First-principles data

Interstitial Mg in MoSi2 (I4/mmm) was studied in PBEsol on r2SCAN geometries (remark: not checked against measurements; may not be converged with the cell's size; it pushes an atom of Si off its site), where its E_sol(Mg) vs. bulk Mg equals 6.01 eV.
Within ωB97M-V//ωB97X-D3(BJ), the gas-phase fragmentation of AlCl(NiPr₂)⁺ to neutral AlCl and a rearranged NiPr₂⁺ ion (remark: not checked against measurements) is found to have a D(0 K) of 0.17 eV.
The reaction N-SiH2(NHtBu)* + H → N-SiH(NHtBu)* + H2 (hydrogen abstraction by a radical; following N-H* + SiH2(NHtBu)2 → N-SiH2(NHtBu)* + tBuNH2; the grafted Si is bonded to one NH of the surface) on β-Si₃N₄(0001) surface with 6.0 NH₂/nm² and 6.0 NH/nm² (1.50 nm² cell) was studied in RPBE//r2SCAN+rVV10 (remark: not checked against measurements; no other adsorption site was searched), where its reactant adsorption energy (negative if bound) equals 0.11 eV.
substitutional hydrogen on an oxygen site, H_O, in amorphous indium gallium tin oxide (In:Ga:Sn = 4:1:1) (11 sampled sites that can trap electrons, Fermi level at the conduction band minimum) was studied in HISS (remark: a learned potential made the glass; not checked against measurements), where its proportion of sites with a stable charge of +1 equals 100 %.
The removal of one surface atom as H2O(g) on rearranged form of amorphous SiO2 with free OH, after adsorbing 0.7 HF per nm² (1.45 nm² cell) was studied in HSE06//r2SCAN+rVV10 (remark: not checked against measurements; a rebuilt layer, which a real surface needn't reach; an upper bound; one patch of a glass that a learned potential made), where its energy cost of removal at the easiest site found, with any ligands abstracted from the surface equals 4.88 eV.
Within LAK on r2SCAN geometries, an O atom (bonded to 2 Ga and 1 Zn; 2.28 Å from the defect) at an O vacancy (charge +2; the missing O was bonded to 1 Ga and 2 Zn; nearest metals Zn at 1.9 Å, Ga at 2.4 Å, Zn at 2.4 Å, Ga at 2.7 Å and Zn at 2.8 Å) in a-GaZnO (Ga:Zn = 1:1) (remark: such values missed their lab check; a learned potential made the glass) is found to have a ¹⁷O quadrupole coupling constant (C_Q) of -5.00 MHz.
Within PBEsol on r2SCAN geometries, an Y atom occupying an Ta site in amorphous Ir₄₅Ta₅₅ (mean over sites) (remark: not checked against measurements; a learned potential made the glass; only 2 sites gave a value) is found to have an E_f of the substitutional defect relative to bulk Y and bulk Ta of 1.71 eV.
Cr at a substitutional site in α-germanium (at the measured lattice, charge -1, spin 3/2, about C3v symmetry, nucleus: Ge with 3 Ge at 2.43 Å and 1 Cr at 2.45 Å, 2.45 Å from the atom with the most spin) was studied in r2SCAN on HSE06 geometries (remark: may be spin-contaminated; sensitive to the k-mesh; the isotropic part lacks core polarization), where its ⁷³Ge Fermi contact hyperfine interaction equals 11.7 MHz and its ⁷³Ge anisotropic hf coupling A_aniso (A∥ = A_iso + 2A_aniso) equals 0.65 MHz.
Within HSE06-D3(BJ)//r2SCAN+rVV10, a neutral In atom on Si's site in H-covered Si(001)-2×1, strained by −3.0% in its plane (2.22 nm² cell) (remark: its electronic state is in doubt; its k-points omit Γ, so the gap may be too wide) is found to have a computed slab gap incl. surface states, In in the outermost atomic layer of 0.57 eV, a highest occupied level of the slab with In in the top atomic layer, relative to vacuum of -5.14 eV, a lowest unoccupied level of the slab with In in the top atomic layer, relative to vacuum of -4.57 eV, a computed thin-slab gap with surface states, In in the second layer from the top of 0.35 eV, a HOMO energy of the slab with In in the second atomic layer vs. vacuum of -5.02 eV and a LUMO level of the slab with In one layer below the top atomic layer (vacuum level = 0) of -4.67 eV.
the gas-phase ion-pair formation e⁻ + CoCp(PH3) → CoCp⁻ + PH3⁺ + e⁻ was studied in CCSD(T)//ωB97X-D3(BJ) (remark: not checked against measurements; some of this molecule's thresholds have a large triples correction; a structure keeps a stray imaginary mode), where its thermochemical threshold at 0 K equals 10.62 eV.
interstitial H near the HfSiO₄/Si(001) interface (0.2 Å into the amorphous HfSiO4 from interface 2, the lower (001) face of Si against HfSiO4, bonded to 1 O at charge +1, bonded to 1 Si at charge -1) was studied in HSE06 hybrid DFT (remark: one site in one model; this method missed its lab check), where its Fermi-contact term A_iso for Si-29, atom of highest spin density, q = 0 equals -231.6 MHz.
Within rev-vdW-DF2, the transition state for diffusion of O into the Ru(10-10) surface (the most weakly bound atom of an adsorbed layer of 10.1 O atoms/nm² (7 per cell), with the others left on the surface, between its most stable site on the surface and that up to 2.15 Å deep) (remark: the saddle leads to a state with another adatom moved) is found to have a height h of O above the top atoms of the bare surface of 0.13 Å, a shortest O–Ru distance of 1.89 Å, a r(O–O) to the nearest neighbouring O atom of 2.33 Å, a shortest distance from this oxygen atom to another oxygen atom of the layer of 2.33 Å and a Bader charge on O of -0.88 e.